DFT results

Within LAK on r2SCAN geometries, an O atom (bonded to 3 Ga; 3.39 Å from the defect) (the higher in coupling of 2 such) at interstitial H (charge -1; as a hydroxyl; nearest metals Ga at 2.0 Å, Ga at 2.5 Å, Ga at 2.5 Å, Ga at 3.1 Å and Ga at 3.7 Å) in amorphous Ga2O3 (remark: such values missed their lab check; a learned potential made the glass; metals trap two of the electrons, and in HSE06 such forms are almost never as stable as charge +1) is found to have a quadrupole coupling C_Q of ¹⁷O of 5.31 MHz. Within r2SCAN+rVV10, the reaction Si-H + HF → Si-F + H2 of one molecule with one Si-H bond in hydrogenated amorphous silicon carbonitride (SiCN:H) with 21% H (modelled as Si46N32C26H28) (lowest found in a search over such bonds) (remark: barely checked against measurements; the glass is a bond-switching model; this glass's gap and easiest reactions may be those of defects; probably about 0.2 eV too low, to judge by coupled cluster on molecules; a higher saddle may lie on the way) is found to have a transition-state energy (relative to the free gas and the empty glass) of 0.26 eV. An F atom (bonded to Hf) of intact adsorbed HfF4 on uncovered (110) face of molybdenum (coverage 0.89 × 10¹⁴ cm⁻²) was studied in PBEsol ΔSCF on r2SCAN+rVV10 geometries (remark: not checked against measurements), where its core-level F 1s binding-energy shift (relative to F bonded to Hf in gaseous HfF4, after adding the adsorbate-free surface's work function) equals -3.24 eV. Within CCSD(T)//ωB97X-D3(BJ), gaseous SbMe2(NHMe) (name: dimethyl(methylamido)antimony) (remark: not checked against measurements; the ion is at best metastable) is found to have an adiabatic electron affinity of -0.64 eV and an anion vertical detachment energy of 0.51 eV. Within PBE0-D3(BJ)/SMD//B3LYP-D4, the aqueous cleavage of the Si-N bond of SiH(NH2)2-NHSiH3 (a cluster model of hydrogen-rich nitride or polysilazane) by F⁻ (3 further explicit waters, etchant at 1 mol/L, associative path) (remark: this method missed its lab check; the change with temperature is unreliable; ωB97M-V's Si-N barriers are far below those from measured etch rates) is found to have a log10 of the Eyring rate per bond in s⁻¹ (80 °C, 1 mol/L of etchant) of 0.7. Li in place of Zn at the 180° domain wall on (21-30) in wurtzite ZnO (an IDB* with a kink every 2½ cells, whose step moves those kinks, charge -1, one defect per 89 Å² of wall) was studied in LDA on r2SCAN+rVV10 geometries (remark: not checked against measurements; uncorrected for its images' field, which can attract the wall), where its binding energy to the wall (positive if they attract) equals 0.058 eV and its size of its energy difference between the two domains equals 0.000 eV. H_O (one H on an O site) in amorphous In-Ga-Zn oxide with In:Ga:Zn = 2:1:1 (H attached to Zn (1.64 Å) and a second Zn (1.73 Å), 2.67 Å from the closest O, charge state q = -1) was studied in r2SCAN (remark: a learned potential made the glass; this method's wavenumbers just missed their lab check), where its highest harmonic wavenumber of H equals 1691 cm-1 and its Bader charge of H equals -0.47 e. The reaction O-H* + MoO2Br2 → O-MoO2Br* + HBr on β-phase Si3N4(0001) covered by 6.0 OH and 6.0 NH per nm² (1.50 nm² slab cell, gas phase at 10 Pa) was studied in transition-state theory on ωB97M-V//r2SCAN+rVV10 (remark: r2SCAN+rVV10 missed its lab check on sticking probabilities; the slab has a lower form), where its log10 of the net rate per site in s⁻¹, ignoring competing reactions (150 °C) equals -2.2, its log10 of the net rate per site in s⁻¹, ignoring competing reactions (250 °C) equals -1.9, its log10 of the net rate per site in s⁻¹, ignoring competing reactions (350 °C) equals -1.6 and its log10 of the net rate per site in s⁻¹, ignoring competing reactions (450 °C) equals -1.4. Within HISS, Nb on Hf's site next to a vacancy of O in monoclinic HfO2 (P21/c) (on the O site with 4 Hf neighbours at a mean 2.20 Å, net spin 1 μB at charge -2 and 2 μB at charge -3, in a metastable form at charge -3) (remark: such barriers missed their lab check, and real ones can be far lower) is found to have a classical capture barrier from the configuration-coordinate curves (electron capture at charge -2) of 0.19 eV. the gas-phase reaction GeCl3(NH2) → GeCl2(NH2) + Cl was studied in r2SCAN-D4//PBE0-D3(BJ), where its bond dissociation enthalpy at 298 K equals 364.6 kJ/mol. Within r2SCAN+rVV10//rev-vdW-DF2, the CH3CH2CH3/Cu(111) adsorption system (remark: the same calculation in rev-vdW-DF2 missed its lab check) is found to have an adsorption energy (negative if bound) of -0.40 eV and a formation energy (against CH4(g) and H2(g)) of 1.10 eV. Within r2SCAN+rVV10//rev-vdW-DF2, the reaction Ti(N(CH3)2)4* → Ti(N(CH3)2)3* + N(CH3)2* on Si-terminated C54-TiSi2(111) precovered with 17.6 Ti per nm² (1.82 nm² cell) (remark: the same calculation in rev-vdW-DF2 missed its lab check on clean surfaces' barriers; the barrier may be too high, as the path starts above the reactants' lowest state; the program warned about an electronic state; the clean surface was searched harder than the layer; it binds differently on the clean surface) is found to have an energy of the transition state less that on the clean surface, both relative to the gas of -1.61 eV.